Compound & System & Theory & Remark & Separation of the nickel atom from its closest neighbor [Å] \\
\hline
Ni_i in amorphous Si$_4$O$_5$N$_2$ & charge +2, mean over cells' lowest sites & r²SCAN & this method missed its lab check; a learned potential made the glass & 1.85 \\